stibnite S$_{3}$Sb$_{2}$, Pt interstitial / r2SCAN+rVV10 / platinum Bader net charge at a total defect charge of +4: 0.31 e / platinum Bader net charge at a total defect charge of 0: -0.19 e / platinum Bader net charge at a total defect charge of -2: -0.47 e
aqueous cleavage of the Zr-O bond of Zr(OSiH$_{3}$)$_{2}$(OH)-OSiH$_{3}$ (a cluster model of a silicate of Zr) by water, +3 explicit H2O, pure H2O, hydrolysis / ωB97M-V/C-PCM//B3LYP-D4 (remark: this method missed its lab check; includes the metal's uptake of water; the metal may hold too few waters; forms with a further bridge, which can be much lower, were left out) / relative Gibbs energy of the pre-reactive complex (25 °C, separated reactants as zero): -46.7 kJ mol⁻¹ / ΔG(separated reactants → TS) at 25 °C for Zr–O rupture: 19.5 kJ mol⁻¹ / free energy of the product complex with respect to the isolated reactants at 25 °C: -16.1 kJ mol⁻¹
reactant complex of the gas-phase insertion Al(CH3CH(CH3)O)(CH3)2 + GeH2 → Al(CH3CH(CH3)O)(GeH2CH3)(CH3), 2S+1 = 1 / ωB97X-D3(BJ) / ΔS with respect to the free reactants at 298 K and 1 bar: -183.7 J/(mol K) / Al–H bond length (additional bond between the reactants): 1.81 Å / Mayer bond order of the extra aluminum–hydrogen bond connecting the two reactant fragments: 0.37 / O–Ge bond length (additional bond between the reactants): 2.02 Å / Mayer bond order of the extra oxygen–germanium bond connecting the two reactant fragments: 0.48 / Hirshfeld fragment charge (first reactant): 0.03 e
AlTi (P4/mmm), Br hopping between interstitial positions, along [001], the fastest diffusion direction, p(HBr) = p(H$_{2}$) = 1 bar, assuming a dilute solution and no compound formation / PBEsol + harmonic transition-state theory on rescaled r2SCAN geometries and vibrations (remark: not checked against measurements; run without spin, though r2SCAN would give the crystal moments) / log10 permeability in atoms/(m·s) at 100 °C: -57.5 / log10 permeability in atoms/(m·s) at 400 °C: -24.1 / log10 permeability in atoms/(m·s) at 800 °C: -8.5
amorphous mixed oxide of indium, gallium and zinc in the atomic proportions 1:3:6, O atom (bonded to 2 In and 2 Zn; 3.31 Å from the defect) at an O vacancy (charge +2; the missing O was bonded to 2 Ga and 1 Zn; nearest metals Ga at 1.8 Å, Zn at 1.9 Å, Ga at 2.7 Å, In at 3.1 Å and Zn at 3.1 Å) / r²SCAN (remark: not checked against measurements; a learned potential made the glass; without the cell's charged background, about 0.2 eV higher per unit of positive charge; with the core hole its sign may differ) / O 1s binding energy shift without final-state effects, relative to the O average in the defect-free film: -0.50 eV / initial-state O 1s core-level shift (CLS) from the same atom's binding energy in the pristine structure: -0.14 eV
ScAl7N8 (Cm), interstitial Ar, an ordered alloy / DD-RSH-CAM (remark: the guest may have taken a host atom's site) / d$_{NN}$(Ar–Al) at q = +3: 2.40 Å / d$_{NN}$(Ar–Al) at q = +2: 2.40 Å
Ir (Fm-3m), decohesion at a (111) layer of scandium atoms substituting for iridium, 3.91 Sc atoms/nm² (1 per 4 primitive surface cells), charge-neutral supercell, cleaved between atomic layers 2.22 Å apart, Sc on the relaxed cleavage surface / r²SCAN / Sc Bader charge: 1.66 e / nearest Sc–Ir separation: 2.75 Å / signed perpendicular distance Δz of Sc above the outermost atom of the host: 0.42 Å
adsorbed TaI$_{5}$ reacting with adsorbed H to give adsorbed TaI$_{4}$ plus adsorbed HI on the Si-terminated (10-12) surface of TaSi$_{2}$ precovered with 13.8 H per nm², supercell area of 1.53 nm² / rev-vdW-DF2 (remark: this method missed its lab check on clean surfaces' barriers; the surface itself rearranges; the layer rearranges into a higher form than its reference, and a lower one may exist; only an estimate, as no saddle converged) / transition-state energy relative to the separately adsorbed reactants: 1.88 eV
non-crystalline In-Zn oxide of metal composition In:Zn = 1:5, 12 O atoms (those within 4 Å of the defect) at an O vacancy holding one H (charge -1; as H on metal; the missing O was bonded to 2 In and 2 Zn; nearest metals Zn at 1.8 Å, In at 2.3 Å, In at 2.4 Å, Zn at 2.7 Å and Zn at 3.6 Å) / r²SCAN (remark: not checked against measurements; a learned potential made the glass; it may ionize in a larger cell; metals trap two of the electrons, and in HSE06 such forms are almost never as stable as charge +1; without the cell's charged background, about 0.2 eV higher per unit of positive charge) / mean O 1s ΔBE (initial state, same atoms, defective minus defect-free): -0.09 eV
a shorted capacitor of wurtzite Zn0.67Mg0.33O (0001) between Zr-ended ZrB2(0001) electrodes, 8 cation planes thick, ordered alloy with zigzag chains of the rarer cation, AlB2-type ZrB2 strained to fit the film, single domain / RPBE on r2SCAN+rVV10 geometries (remark: the same calculation in HSE06 missed its lab check; an interface reacted; sensitive to the k-mesh; carriers spilled into the film in r2SCAN+rVV10, so barriers and fields reflect a pinned band edge, not the interface) / electron barrier Φ$_{e}$ at the interface with negative bound polarization charge: -0.81 eV / electron barrier height for polarization directed toward the interface: 0.03 eV / E$_{F}$ − E$_{V}$ at the interface that the polarisation points away from: 2.61 eV / p-type SBH (polarization into the interface): 1.78 eV
reaction AlH3(N(CH3)3)* → AlH2(N(CH3)3)* + H* on Ru(0001) precovered with 3.1 Me-amd per nm², 1.59 nm² cell, Me-amd: N,N'-dimethylacetamidinate / harmonic transition-state theory on RPBE//rev-vdW-DF2 (remark: may be too fast, as any rise to the separated fragments isn't counted; the reactant is unbound in this method, so this means little) / log10 k$_{fwd}$ (s⁻¹) at 200 °C: 12.0 / log10 k$_{fwd}$ (s⁻¹) at 300 °C: 12.3 / log10 k$_{fwd}$ (s⁻¹) at 400 °C: 12.5
Ti-on-Si substitution near the interface of HfO$_{2}$/SiO$_{2}$ on Si$_{0.75}$Ge$_{0.25}$(001) coherently strained to Si, 3.2 Å below interface 1 on the Si$_{0.75}$Ge$_{0.25}$ side, top SiO$_{2}$/Si$_{0.75}$Ge$_{0.25}$(001) interface / HISS (remark: one site in one model; shallow levels aren't counted) / stable charge state q at E$_{F}$ = E$_{V}$ (Si$_{0.75}$Ge$_{0.25}$): 0.00 e / charge state with the lowest formation energy for E$_{F}$ at the CBM of Si$_{0.75}$Ge$_{0.25}$: -1 e
m-O$_{2}$Zr, Rh dopant on a Zr site, charge 0, spin 1/2, about C1 symmetry, nucleus: O with 1 Rh at 2.08 Å and 3 Zr at 2.18 to 2.30 Å, 2.08 Å from the atom with the most spin / r2SCAN on HSE06 geometries (remark: in a test radical the isotropic part was over 25% off the all-electron value) / ¹⁷O isotropic hyperfine coupling constant: -8.44 MHz / ¹⁷O anisotropic hfi parameter (A∥ − a)/2: -7.04 MHz
Pt (Fm-3m), substitutional Ta on the Pt site at the 1/2⟨110⟩ 60° dislocation, 1/2⟨110⟩(111) slip system, dislocation line along ⟨110⟩, one defect every 8.3 Å along the dislocation / RPBE on PBEsol geometries (remark: the same calculation in r2SCAN missed its lab check in other metals) / defect–dislocation binding energy, positive for attraction: 0.08 eV
La-substituted m-phase Hf$_{0.75}$Zr$_{0.25}$O$_{2}$ (P21/c) with a La cation fraction of 12.5% and a compensating O-vacancy fraction of 3.12%, zero stress, one Hf$_{21}$Zr$_{7}$La$_{4}$O$_{62}$ special quasirandom structure (SQS) / PBEsol (remark: not checked against measurements) / energy relative to the polar o-phase (Pca2_1): -17.7 meV per formula unit
rhombohedral BaO$_{3}$Ti (R3m), Gd dopant on a Ti site / r2SCAN with HSE06 band edges (remark: a further charge may be stable; this method missed its lab check) / most positive thermodynamically stable charge state: 1 e / lowest stable charge state: -1 e
inward diffusion of N at the Al-terminated θ-CuAl2(001) surface, the most weakly bound atom of an adsorbed layer of 9.6 N atoms/nm² (7 per cell), with the others left on the surface, from its most stable site up to 2.15 Å deep to that 2.15 to 5 Å deep / rev-vdW-DF2 (remark: not checked against measurements; the layer reconstructs the surface, and other reconstructions may be lower; a whole plane shifted sideways, so it may depend on the slab's size; metastable, as a structure with another adatom moved lies lower; the saddle leads to a state with another adatom moved; not the effective barrier, as the route passes a lower minimum that would trap the atom) / transition-state energy relative to the initial state, excluding zero-point energy: 1.39 eV
Ni(CH2CHCH2)Cp adsorbed on Al/Ni-terminated NiAl(110) precovered with 5.3 CH3 per nm², supercell area of 0.94 nm² / r2SCAN+rVV10//rev-vdW-DF2 (remark: the same calculation in rev-vdW-DF2 missed its lab check on clean surfaces) / E$_{form}$ referenced to the isolated gas-phase Ni(allyl)Cp molecule: -0.72 eV / ΔE$_{ads}$ relative to the clean surface (positive = weaker adsorption): -0.05 eV
a-SiO$_{2}$ with a surface fluorine concentration of 4.1 at./nm², etch step (*O)2SiF2 + CF2(g) → (*O)SiF2-CF2-*O (CF2 inserting into the Si-O back bond; once the site has reacted with 1 HF), site starting with two Si–F bonds (1.56, 1.57 Å) and two Si–O bonds (1.60, 1.60 Å) on one Si, rupture of the 1.60 Å bond, 1.45 nm² per cell / r2SCAN+rVV10 (remark: one edge is a state of the slab's back; one patch of a glass that a learned potential made; one site of one small amorphous model; the surface is metastable, as it has a lower form) / vacuum-referenced highest occupied eigenvalue of the slab prior to the step: -8.84 eV / E$_{LUMO}$ (slab, before reaction, vs. vacuum): -2.33 eV
non-crystalline Ga-Zn oxide of metal composition Ga:Zn = 1:1, O atom (bonded to 3 Ga and 1 Zn at 1.87 to 2.27 Å), quenched structure 4, no defects / LAK on r2SCAN geometries (remark: such values missed their lab check; a learned potential made the glass) / ¹⁷O NMR quadrupolar coupling parameter C_Q: 2.93 MHz
amorphous mixed oxide of indium, gallium and zinc in the atomic proportions 3:2:1, In atom (bonded to 6 O; 3.21 Å from the defect) at interstitial H (charge +1; as a hydroxyl; nearest metals Ga at 2.4 Å, Zn at 2.7 Å, In at 2.7 Å, Ga at 2.8 Å and In at 3.2 Å) / LAK on r2SCAN geometries (remark: such values missed their lab check, which had only other elements; a learned potential made the glass) / quadrupole coupling constant C_Q of ¹¹⁵In: 331 MHz
clean wz-ZnO(10-10) surface, surface O atom (bonded to 4 Zn; 0.2 Å below the adsorbate-free surface's top heavy atom; one of 2 alike) beside reacted MoO2Cl2 (split into ClMoO2 (on O and Zn) and Cl (on Zn)), surface concentration Γ = 0.75 nm⁻² / r2SCAN ΔSCF on r2SCAN+rVV10 geometries (remark: its lab check passed, but had no case like this; other products may be lower) / O 1s BE (vs. E$_{vac}$ of the adsorbate-free surface, one-point calibration to experiment): 534.98 eV / O 1s chemical shift referenced to the substrate's own O 1s line: -0.49 eV / initial-state component of the O 1s binding energy shift with respect to the substrate line: -0.64 eV / O 1s core-level shift from the substrate line (final-state part only): 0.15 eV
hydroxylated m-HfO$_{2}$(-111) with 2.3 terminal and 2.3 bridging OH groups per nm², band of the Si-O stretch of O bonded to two Hf and Si (one mode per cell) at the reacting site after the step O-H* + SiMe3(NMe2) → O-SiMe3* + HNMe2, 1.3 nm² surface cell / rev-vdW-DF2 (remark: not checked against measurements; the product may have lower forms) / per-cell infrared absorption intensity for light polarized normal to the surface: 180 km/mol
added sulfur atom in amorphous Ta$_{36}$Si$_{14}$N$_{50}$, mean of per-cell values, not corrected for tunneling / RPBE + harmonic transition-state theory on rescaled r2SCAN geometries and vibrations (remark: not checked against measurements; a cell of the glass isn't fully settled; the settled glass's own saddles weren't calculated, which makes the barrier unsure; a most stable site has a host atom moved to another place, and a lower one may have been missed; mostly host atoms move at a saddle, so the prefactor is poor; leaves out a cell with no converged saddle; for H in metallic glasses such barriers are mostly above the measured ones; a learned potential made the glass; may be off by several orders of magnitude) / common logarithm of the diffusion coefficient D (m² s⁻¹) at 25 °C: -65.9 / common logarithm of the diffusion coefficient D (m² s⁻¹) at 100 °C: -54.0 / common logarithm of the diffusion coefficient D (m² s⁻¹) at 400 °C: -33.0